According to PET-OMat-S (machine-learned potential), YNbSe4 [Cmc21] (at 1.5 GPa) has a volume of 24.7 Å³ per atom. At the MEAM (force field) level, CoCu [No. 12] (+0.8% uniaxial strain along [100]) shows a volume of 11.7 Å³ per atom.